First-principles data

Within HSE06, vanadium (V, which isn't a vacancy) on Ga's site in zinc-blende GaSb (F-43m) (net spin 2 μB at charge 0 and 3 μB at charge -1) (remark: such values missed their lab check) is found to have a relaxation energy in charge state 0, from the equilibrium geometry of charge state -1 of 0.13 eV, a SHR in charge state 0, from the geometry of charge state -1 of 15, an effective phonon energy ħΩ in charge state 0, along the 0/-1 configuration coordinate of 9 meV, a relaxation energy in charge state -1, from the equilibrium geometry of charge state 0 of 0.13 eV, a SHR in charge state -1, from the geometry of charge state 0 of 14 and an effective phonon energy ħΩ in charge state -1, along the 0/-1 configuration coordinate of 9 meV.
Within HISS, the complex formed by tantalum replacing hafnium and a hydrogen interstitial in ordered Hf0.5Zr0.5O2 (#7) (net magnetization 0 μB (q = -2), 1 μB (q = -3)) (remark: such values missed their lab check) is found to have a relaxation energy in charge state -2, from the equilibrium geometry of charge state -3 of 0.87 eV, a SHR in charge state -2, from the geometry of charge state -3 of 23, an effective phonon energy ħΩ in charge state -2, along the -2/-3 configuration coordinate of 29 meV, a relaxation energy in charge state -3, from the equilibrium geometry of charge state -2 of 0.80 eV, a SHR in charge state -3, from the geometry of charge state -2 of 21 and an effective phonon energy ħΩ in charge state -3, along the -2/-3 configuration coordinate of 29 meV.
Within r2SCAN, copper replacing aluminum in rhombohedral perovskite lanthanum aluminium oxide (net magnetization 1 μB (q = -1), 0 μB (q = -2)) (remark: such values missed their lab check) is found to have a relaxation energy in charge state -1, from the equilibrium geometry of charge state -2 of 1.04 eV, a SHR in charge state -1, from the geometry of charge state -2 of 26, an effective phonon energy ħΩ in charge state -1, along the -1/-2 configuration coordinate of 33 meV, a relaxation energy in charge state -2, from the equilibrium geometry of charge state -1 of 0.96 eV, a SHR in charge state -2, from the geometry of charge state -1 of 25 and an effective phonon energy ħΩ in charge state -2, along the -1/-2 configuration coordinate of 31 meV.
Within r2SCAN, interstitial aluminum in aluminium nitride (net magnetization 1 μB (q = +2), 0 μB (q = +1)) (remark: one charge is never the lowest (negative U); such values missed their lab check) is found to have a relaxation energy in charge state +2, from the equilibrium geometry of charge state +1 of 1.27 eV, a SHR in charge state +2, from the geometry of charge state +1 of 36, an effective phonon energy ħΩ in charge state +2, along the +2/+1 configuration coordinate of 31 meV, a relaxation energy in charge state +1, from the equilibrium geometry of charge state +2 of 1.20 eV, a SHR in charge state +1, from the geometry of charge state +2 of 35 and an effective phonon energy ħΩ in charge state +1, along the +2/+1 configuration coordinate of 30 meV.
A vacant oxygen site in rutile (titanium(IV) oxide) (net magnetization 1 μB (q = +1), 2 μB (q = 0)) was studied in HSE06 (remark: depends on the cell's size; from an extrapolated curve; such values missed their lab check), where its relaxation energy in charge state 0, from the equilibrium geometry of charge state +1 equals 0.86 eV and its SHR in charge state 0, from the geometry of charge state +1 equals 21.
Within r2SCAN, oxygen on the nitrogen site in sinoite (disilicon dinitride oxide) (net magnetization 0 μB (q = +1), 1 μB (q = 0)) (remark: one charge is never the lowest (negative U); from an extrapolated curve; such values missed their lab check) is found to have a relaxation energy in charge state 0, from the equilibrium geometry of charge state +1 of 3.16 eV.
Gold replacing silicon in zinc blende Si0.5Ge0.5 (#216) (ordered compound, not a random alloy, M_tot(q = 0) = 1 μB, M_tot(q = -1) = 0 μB) was studied in HSE06 (remark: the spin is unsure; such values missed their lab check), where its relaxation energy in charge state 0, from the equilibrium geometry of charge state -1 equals 0.10 eV, its SHR in charge state 0, from the geometry of charge state -1 equals 7.5, its effective phonon energy ħΩ in charge state 0, along the 0/-1 configuration coordinate equals 14 meV, its relaxation energy in charge state -1, from the equilibrium geometry of charge state 0 equals 0.12 eV, its SHR in charge state -1, from the geometry of charge state 0 equals 8.2 and its effective phonon energy ħΩ in charge state -1, along the 0/-1 configuration coordinate equals 14 meV.
The complex formed by a substitutional carbon dopant and a substitutional carbon dopant in germanium (net magnetization 1 μB (q = -1), 0 μB (q = -2)) was studied in DD-r2SCAN (remark: the spin is unsure; the pair isn't bound at some charges; such values missed their lab check), where its relaxation energy in charge state -1, from the equilibrium geometry of charge state -2 equals 0.11 eV, its SHR in charge state -1, from the geometry of charge state -2 equals 5.2, its effective phonon energy ħΩ in charge state -1, along the -1/-2 configuration coordinate equals 21 meV, its relaxation energy in charge state -2, from the equilibrium geometry of charge state -1 equals 0.12 eV, its SHR in charge state -2, from the geometry of charge state -1 equals 5.4 and its effective phonon energy ħΩ in charge state -2, along the -1/-2 configuration coordinate equals 23 meV.
Boron on the nitrogen site in boron nitride (#216) (net magnetization 0 μB (q = +2), 1 μB (q = +1)) was studied in r2SCAN (remark: the spin is unsure; one charge would lose its carrier to a band; such values missed their lab check), where its relaxation energy in charge state +2, from the equilibrium geometry of charge state +1 equals 0.52 eV, its SHR in charge state +2, from the geometry of charge state +1 equals 5.8, its effective phonon energy ħΩ in charge state +2, along the +2/+1 configuration coordinate equals 75 meV, its relaxation energy in charge state +1, from the equilibrium geometry of charge state +2 equals 0.71 eV, its SHR in charge state +1, from the geometry of charge state +2 equals 6.2 and its effective phonon energy ħΩ in charge state +1, along the +2/+1 configuration coordinate equals 106 meV.
Within HSE06, gold replacing silicon in 3C-carborundum (net magnetization 3 μB (q = 0), 2 μB (q = -1)) (remark: the spin is unsure; such values missed their lab check) is found to have a relaxation energy in charge state 0, from the equilibrium geometry of charge state -1 of 0.25 eV, a SHR in charge state 0, from the geometry of charge state -1 of 5.4, an effective phonon energy ħΩ in charge state 0, along the 0/-1 configuration coordinate of 36 meV, a relaxation energy in charge state -1, from the equilibrium geometry of charge state 0 of 0.25 eV, a SHR in charge state -1, from the geometry of charge state 0 of 5.2 and an effective phonon energy ħΩ in charge state -1, along the 0/-1 configuration coordinate of 37 meV.
Within HSE06, the complex formed by arsenic replacing nitrogen and fluorine replacing nitrogen in gallium mononitride (spin-polarized, total moment 0 μB at charge state +2 and 1 μB at charge state +1, not the lowest-energy structure but a metastable one at charge state +2) (remark: one charge is never the lowest (negative U); such values missed their lab check) is found to have a relaxation energy in charge state +2, from the equilibrium geometry of charge state +1 of 1.40 eV, a SHR in charge state +2, from the geometry of charge state +1 of 55, an effective phonon energy ħΩ in charge state +2, along the +2/+1 configuration coordinate of 24 meV, an effective phonon energy ħΩ in charge state +1, along the +2/+1 configuration coordinate of 26 meV and a luminescence band width at 0 K for capture of a hole by the defect with charge +1 of 0.46 eV.
Within r2SCAN, N on O's site next to a vacancy of Zn in wurtzite ZnO (P63mc) (net spin 2 μB at charge +1 and 1 μB at charge 0, in a metastable form at charge +1) (remark: one charge is never the lowest (negative U); from an extrapolated curve; such values missed their lab check) is found to have a relaxation energy in charge state 0, from the equilibrium geometry of charge state +1 of 1.24 eV and a SHR in charge state 0, from the geometry of charge state +1 of 37.